Simulation summary

| Crystal | Symmetry | Functional | Remark | Bulk modulus [GPa] |
|---|---|---|---|---|
| Sn5Ge3Si2 | Cm | PET-MAD-S 1.6 (machine-learned potential) | - | 53 |
| cubic AgW3 intermetallic | Fm-3m | SevenNet-0 (machine-learned potential) | doubtful: the cell is unstable against strain in DFT | 269 |